1. Sn2Sc2Te5 (space group Cm): revPBE electron effective mass m* 1.41 m_e
2. HfSSe (space group P21/m), sheet, 3 layers: r2SCAN+D3(BJ) (remark: doubtful) electron effective mass m* 0.43 m_e
3. Sr2F3Cl (space group R3m): PBE+D3(BJ) electron effective mass m* 0.50 m_e
4. Sn3SSe5 (space group P31m): rev-vdW-DF2 electron effective mass m* 0.28 m_e
5. In2GaAl3P6 (space group P31m): PBEsol electron effective mass m* 0.33 m_e
6. TiZrSnSiO8 (space group P-1): PBEsol (remark: doubtful) electron effective mass m* 1.89 m_e
7. Cs2Pt3S4 (space group Fmmm): PBEsol (remark: doubtful) electron effective mass m* 1.07 m_e
8. Ba2PbAs2O8 (space group P1): PBEsol electron effective mass m* 0.39 m_e